Computed values

Calculations on the reaction O-H* + MoOF4 → O-MoF4(OH)* on methylated amorphous SiO2 (a model of SiOCH), with 2.8 Si-CH3 and 1.4 OH per nm² (1.45 nm² cell) with HSE06-D3(BJ)//r2SCAN+rVV10 (remark: not checked against measurements; one patch of a glass that a learned potential made; the slab may have a lower form) yield a reaction energy (from the separated reactants to the adsorbed products) of -0.24 eV. Calculations on a slab model of the monoclinic HfO2 (001) surface (P21/c, free-standing, 8 cation layers) (pristine surface) with HSE06 on r2SCAN+rVV10 geometries (remark: this method missed its lab check; the k-mesh can miss a band edge) yield an ionisation energy (from the bulk band edge, mean of both faces) of 8.47 eV. With r2SCAN ΔSCF on r2SCAN+rVV10 geometries, we obtain for a surface Zn atom (bonded to 3 O, and to I of the adsorbate; 0.9 Å below the adsorbate-free surface's top heavy atom; one of 3 alike) beside reacted SiH2I2 (split into H2ISi (on O) and I (on Zn)) on pristine am-InGaZnO4 surface (adsorbed at a surface density of 0.86 × 10¹⁴ per cm²) (remark: its lab check passed, but had no case like this; one small patch, and a learned potential made the glass; its calibration, in a metal, may not carry over; other products may be lower) a core-level Zn 2p3/2 binding energy (from the vacuum level of the adsorbate-free surface, calibrated to one measured line) of 1027.97 eV. Calculations on NiAl (CsCl-type) Σ7(321)[-111] STGB with S substituted for Al (number of solute atoms per unit GB area = 3.26 nm⁻²) with r²SCAN (remark: the solute changed the boundary's structure) yield a shortest S-Ni distance of 2.25 Å, a shortest S-Al distance of 2.61 Å, a Bader charge of the S solute of -0.87 e and an expansion normal to the boundary, relative to the clean one of 0.03 Å. Calculations on a freestanding anatase (I41/amd) TiO2 (112) slab with 6 cation layers (surface oxygen replaced by fluorine (2 F per O), 1 O exchanged per side per 29 Å²) with PBEsol on r2SCAN+rVV10 geometries (remark: not checked against measurements) yield a surface energy (mean of both faces, relative to the crystal and free HF and H2O at 0 K) of 0.1 J/m², an energy change from the bare film (per O replaced by 2 F, taking up HF and giving off H2O, negative if favorable) of -1.469 eV and a magnitude of the difference between its faces' vacuum levels of 0.01 eV. Calculations on substitutional carbon on the arsenic site in CuAu-I ordered In0.5Ga0.5As (#115) (In and Ga in alternate (001) planes (the real alloy is mostly random), charge -1, C2v symmetry, local vibrational mode: the 3rd highest of 3) with r²SCAN yield a share of the mode's kinetic energy (on the defect's C) of 0.96 and an angle of the motion from the c axis (for the defect's C) of 90 degrees. Calculations on an O atom (bonded to 2 Ga and 1 Zn; 3.86 Å from the defect) at an O vacancy (charge +2; the missing O was bonded to 1 Ga and 3 Zn; nearest metals Zn at 2.2 Å, Ga at 2.5 Å, Zn at 2.6 Å, Zn at 2.7 Å and Zn at 3.4 Å) in a-In–Ga–Zn–O with cation ratio In:Ga:Zn = 1:3:6 with r²SCAN (remark: such values missed their lab check; a learned potential made the glass) yield a quadrupole coupling C_Q of ¹⁷O of 5.06 MHz and a field-gradient asymmetry η of 0.48. With r²SCAN, we obtain for a vacant aluminum site in θ-copper dialuminide (remark: not checked against measurements) a relaxation volume of -3.9 Å³, a slope of the formation energy with tensile biaxial strain in the (001) plane of 5 meV/% and a slope of the formation energy with tensile strain under uniaxial stress along [100] of 2 meV/%. With r²SCAN, we obtain for an O atom (bonded to 2 In and 1 Zn; 3.21 Å from the defect) at an O vacancy (charge 0; the missing O was bonded to 3 In; nearest metals In at 1.8 Å, In at 1.9 Å, In at 2.7 Å, Zn at 3.0 Å and Zn at 3.3 Å) in amorphous In-Zn oxide (In:Zn = 1:1) (remark: not checked against measurements; a learned potential made the glass; with the core hole its sign may differ) an initial-state O 1s binding-energy shift (relative to its element's mean in the defect-free film) of -0.20 eV and an initial-state O 1s binding-energy shift (relative to the same atom without the defect) of 0.03 eV. Calculations on a freestanding [111]-oriented nanowire, 2.1 nm in diameter, of cubic aluminium (#225) (151 atoms in one repeat length) with r²SCAN yield a mean change in bond length on relaxing from the ideal cut of -0.4 % and a largest distance between nuclei across the wire of 20.1 Å. With rev-vdW-DF2, we obtain for F–H bond breaking in HF* to yield F* and H* on Si-terminated PtSi(011) (crystal axes b < a < c) a F-H distance in the transition state (breaking bond) of 1.07 Å, a magnitude of the transition state's imaginary frequency (rigid slab) of 332 cm-1, a net Bader charge on the adsorbate in the transition state of -0.20 e and a zero-point correction to the forward barrier of -0.07 eV. Calculations on Cl⁻ formation from gas-phase LaCl by electron attachment with loss of atomic La with PBE0-D3(BJ)//ωB97X-D3(BJ) (remark: not checked against measurements; includes a large, rough spin-orbit shift; a ground state's spin is unsure; an atom's spin-orbit lowering may be too small) yield a thermochemical threshold energy at 0 K of 1.56 eV. Calculations on the removal of one surface atom as AlCl3(g) on rearranged form of amorphous Al2O3 with OH, after adsorbing 7.2 HCl per nm² (1.11 nm² cell) with rev-vdW-DF2//r2SCAN+rVV10 (remark: not checked against measurements; a rebuilt layer, which a real surface needn't reach; an upper bound; one patch of a glass that a learned potential made) yield a removal energy (at the easiest site found, with any ligands taken from the surface) of 2.27 eV. With r2SCAN on HSE06 geometries, we obtain for interstitial Zr in monoclinic ZrO2 (P21/c) (charge -1, spin 1/2, about C1 symmetry, nucleus: Zr with 6 O at 2.13 to 2.48 Å and 2 Zr at 2.63 to 2.67 Å, part of the defect, 2.67 Å from the atom with the most spin) (remark: hardly checked against measurements for such a metal; much of the isotropic part may be the PAW potential's error; the isotropic part is numerically unsure by about 3 MHz; the orbital term is left out, and may be large; the isotropic part lacks core polarization; in a test radical the isotropic part was over 25% off the all-electron value) an isotropic ⁹¹Zr hyperfine coupling a of -82.5 MHz. Calculations on a free-standing (111) slab, 2.27 nm thick, of cubic copper (#225) (11 atomic layers thick, [10-1] transport direction, T = 300 K) with PBEsol on rescaled r2SCAN geometries (remark: not checked against measurements) yield a ballistic conductance per width of 34.8 G₀/nm, a ballistic conductance per cross-sectional area of 1.19 ×10¹⁵ S/m², a ratio to the bulk's ballistic conductance per area of 1.01 and a ratio to the bulk's conductivity (at the same constant relaxation time) of 0.946. With r2SCAN ΔSCF on HSE06 geometries, we obtain for an O atom (bonded to 2 Si at 1.61 Å with an angle of 157°; 3.5 Å from the defect's centre; 2.2 Å into the amorphous SiO2 from the interface) at a Si dangling bond (backed by three Si) with As in place of the Si (charge 0; 0.6 Å into the Si0.75Ge0.25 from the interface) in a stack of SiO2/Si0.75Ge0.25(001) stack with the Si0.75Ge0.25 coherently strained to silicon (remark: atoms' shifts narrowly missed their lab check; one small model of the interface; the alloy is an ordered stand-in) a core-level O 1s binding-energy shift (relative to the mean line inside the amorphous SiO2 without the defect) of -0.14 eV. With harmonic transition-state theory on r2SCAN+rVV10//rev-vdW-DF2, we obtain for the decomposition SiHCH3* → SiCH3* + H* over Ni-terminated δ-Ni2Si(100), indexed with b < a < c (remark: the same calculation in rev-vdW-DF2 missed its lab check on barriers) a log10 of the forward rate constant in s⁻¹ (200 °C) of 10.3, a log10 of the forward rate constant in s⁻¹ (300 °C) of 10.9, a log10 of the forward rate constant in s⁻¹ (400 °C) of 11.3 and a log10 of the backward rate constant in s⁻¹ (300 °C, per site at unit coverages) of 11.2. Calculations on P42/nmc-phase HfO2 with 12.5% Si on the cation sublattice, dopants filling neighbouring cation planes one by one, the planes normal to the b axis of the polar phase (supercell of Hf28Si4O64, σij = 0 for all components) with PBEsol (remark: the same calculation in r2SCAN+rVV10 missed its lab check; the monoclinic phase is strongly distorted) yield an energy relative to the monoclinic phase of 11.3 meV per formula unit. With r2SCAN+rVV10//rev-vdW-DF2, we obtain for *Al(CH3)3I → *Al(CH3)3 + *I on Al3Ta(110) (Al-terminated) (remark: the same calculation in rev-vdW-DF2 missed its lab check; only an estimate, as no saddle converged) an activation barrier from the adsorbed reactant of 0.26 eV. Calculations on the reaction SiH3(NiPr2) → SiH2(NiPr2)* + H* (SiH3(NiPr2) = (diisopropylamino)silane) at a full inhibitor layer of aniline (bound by aniline → C6H6N* + ½ H2; 2.6 per nm²) on bare Mo(110) (1.54 nm² cell) with optB88-vdW//r2SCAN+rVV10 (remark: not checked against measurements; a product has no bond to the surface, and might desorb; other bonds change too) yield a reaction energy (from the separated reactants to the adsorbed products) of -1.21 eV. Calculations on an In atom (with a share of the trapped electrons; neighbours O at 2.16, 2.21, 2.22 and 2.34 Å; nearest metal In at 2.83 Å; 3.59 Å from the defect) at interstitial H (charge -1; as a hydroxyl; nearest metals Zn at 2.3 Å, In at 2.6 Å, In at 2.7 Å, In at 3.0 Å and In at 3.0 Å) in a-In–Ga–Zn–O with cation ratio In:Ga:Zn = 2:1:1 with r²SCAN (remark: such values missed their lab check, which had only other elements; a learned potential made the glass; it may ionize in a larger cell; metals trap two of the electrons, and in HSE06 such forms are almost never as stable as charge +1) yield a quadrupole coupling C_Q of ¹¹⁵In of -212 MHz and a field-gradient asymmetry η of 0.57. With r2SCAN+rVV10, we obtain for a single Ta adatom on Ru(0001) (remark: this method missed its lab check on barriers) a hopping diffusion barrier in the easiest direction of 0.550 eV. With RPBE on rescaled r2SCAN geometries, we obtain for hydrogen in an interstitial position in cubic vanadium monocarbide (#225) (p(H2) = 1 bar, compound formation neglected) (remark: not checked against measurements; run without spin, though r2SCAN would give the crystal moments) a log10 of the solubility in H atoms per host atom (100 °C) of -27.4, a log10 of the solubility in H atoms per host atom (400 °C) of -16.5 and a log10 of the solubility in H atoms per host atom (800 °C) of -11.5. Calculations on the loss of one H⁺ and 2 H2O from [Pb(NH3)(H2O)5]²⁺ to give [Pb(NH3)(OH)(H2O)2]⁺ in aqueous solution with r2SCAN-D4/SMD//B3LYP-D4 with 12 explicit outer waters (remark: the same calculation in ωB97M-V/SMD missed its lab check; the method's mean absolute error on like measurements is 2.6 log units) yield a pKa at 25 °C of 5.0.